Simulation summary

According to PBEsol, AgInSe₂O₈ in C2/m, monoclinic has a Debye temperature from elastic wave velocities of 268.8 K.
According to PET-OMAD-S (machine-learned potential), YIn in R-3m has a Debye temperature from elastic wave velocities of 210.4 K.
At the PBEsol level, BaCuInSn in R3m, rhombohedral shows a Debye temperature from elastic wave velocities of 207.4 K.
According to PBEsol, Al₂AsPSe₆Te₂ in P1, triclinic has a Debye temperature from elastic wave velocities of 177.7 K.
According to PBEsol, TiWC in Cm, monoclinic has a Debye temperature from elastic wave velocities of 517.9 K.
At the PBEsol level, TiRh₅ in Cmmm, orthorhombic shows a Debye temperature from elastic wave velocities of 500.5 K.
At the PBEsol level, Ir₂AgZn₄ in Cmmm, orthorhombic shows a Debye temperature from elastic wave velocities of 315.1 K.
At the HSE06 level, K2AuF in R-3m shows a Debye temperature from elastic wave velocities of 150.8 K.
At the HISS+SOC level, FrK₃Cl₄ in Cmmm, orthorhombic shows a Debye temperature from elastic wave velocities of 174.5 K.
At the PBEsol level, Hf₂RuN₃ in Immm, orthorhombic shows a Debye temperature from elastic wave velocities of 382.7 K.
At the HSE06 level, Ti₃Ga₅ in Pmmm, orthorhombic shows a Debye temperature from elastic wave velocities of 460.9 K.
According to PBEsol, Sr₃GeO in Imma, orthorhombic has a Debye temperature from elastic wave velocities of 259.3 K.
At the PBEsol level, La₂ZnSi in Pmc2₁, orthorhombic shows a Debye temperature from elastic wave velocities of 226.0 K.
At the PBEsol level, ordered W₀.₇₅Mo₀.₂₅C in Pmm2, orthorhombic shows a Debye temperature from elastic wave velocities of 683.8 K.
According to PBEsol, Ru₂RhNiAl₄ in Pmm2, orthorhombic has a Debye temperature from elastic wave velocities of 558.1 K.
At the PBEsol level, Ru₇Ir in Fmm2, orthorhombic shows a Debye temperature from elastic wave velocities of 550.4 K.